DFT results

formula; system; theory; result
the second transition state in the aqueous cleavage of the Zn-O bond of Zn(OH)(H2O)2-OSn(OH)3 (a cluster model of an oxide of In, Ga, Zn or Sn, such as IGZO or ITO) by HCl; "3 further explicit waters, etchant at 1 mol/L, its parts already together, a path on which the metal first binds the new group; at this point: Zn-O breaks"; B3LYP-D4/C-PCM; "zinc–oxygen separation along the bond to the leaving group 2.568 Å; imaginary frequency (absolute value) 76 cm⁻¹"
the second transition state in the aqueous cleavage of the Zn-O bond of Zn(OH)(H2O)2-OZn(OH)(H2O)2 (a cluster model of an oxide of In, Ga, Zn or Sn, such as IGZO or ITO) by HCl; "3 further explicit waters, etchant at 1 mol/L, its parts already together, a path on which the metal first binds the new group; at this point: Zn-O breaks"; B3LYP-D4/C-PCM; "zinc–oxygen separation along the bond to the leaving group 2.554 Å; imaginary frequency (absolute value) 91 cm⁻¹"
product complex for the gas-phase ligand-exchange reaction Ta(CH3O)5 + Zn(C2H5)2 → Ta(C2H5)(CH3O)4 + Zn(C2H5)(CH3O); S = 0; ωB97X-D3(BJ); "Zn–O distance (bond formed in the reaction) 2.06 Å; Mayer bond order of the Zn–O bond formed in the reaction 0.33"